DFT results

compound, space group, system, functional, remark, result, expt.
Bi2Ge3O9, P63/m, "Se substituting for Ge, 1 in 6", HSE06 hybrid DFT, -, calculated widest gap near the Fermi level 4.152 eV; calculated gap between filled and empty levels 4.152 eV, -
GaAl2P2Sb, I-4m2, "indium-on-aluminum substitution, 1 in every 10 substituted", r²SCAN+D3(BJ)-ATM, -, calculated widest gap near the Fermi level 1.244 eV; calculated gap between filled and empty levels 1.244 eV, -
InAl2As2Sb, Pm, "titanium-on-indium substitution (next to 3 As and 1 Sb), 1 in every 4 substituted", HSE06 hybrid DFT, -, calculated widest gap near the Fermi level 1.216 eV; calculated gap between filled and empty levels 1.216 eV; net spin moment of the cell 1 μB; largest spin moment on one atom 0.897 μB, -
β-Y2Si2O7, C2/m, -, HSEsol, -, calculated widest gap near the Fermi level 6.567 eV; calculated gap between filled and empty levels 6.567 eV, -
Cs2MgFeC6N6, Fm-3m, -, GW (G0W0@r²SCAN), -, calculated widest gap near the Fermi level 5.572 eV; calculated gap between filled and empty levels 5.572 eV, -
Al4CO4, Cmc2_1, "lithium-on-aluminum substitution (site 2 of 3), 1 in every 24 substituted", HISS, -, calculated widest gap near the Fermi level 3.710 eV; calculated gap between filled and empty levels 1.944 eV, -
Al2S3, I41md, "neutral Al vacancy, 40-atom cell", PBEsol+SOC, doubtful, calculated widest gap near the Fermi level 1.585 eV, undoped Al2S3 (P61): band gap 4.1 eV
Ba4AsSe2Cl, P2/m, "sulfur-on-arsenic substitution, 1 in every 4 substituted", DFT-LDA, -, calculated widest gap near the Fermi level 0.651 eV; calculated gap between filled and empty levels 0.000 eV, -
Li3ScB2O6, P2_1/c, -, HSE06 hybrid DFT, -, calculated widest gap near the Fermi level 6.718 eV; calculated gap between filled and empty levels 6.718 eV, -
ordered Ga0.375Al0.625P0.125As0.875, Pm, "neutral aluminum vacancy defect (site 3 of 5), 32 atoms per supercell", HSE06 hybrid DFT, -, calculated widest gap near the Fermi level 1.587 eV; calculated gap between filled and empty levels 0.000 eV, -
InGaAl2O6, R-3, "neutral In vacancy, 40-atom cell", r2SCAN meta-GGA, -, calculated widest gap near the Fermi level 3.730 eV; calculated gap between filled and empty levels 0.000 eV, -
Ga6AlP5As2, Cm, -, r²SCAN+D3(BJ)-ATM, -, calculated widest gap near the Fermi level 1.734 eV; calculated gap between filled and empty levels 1.734 eV, -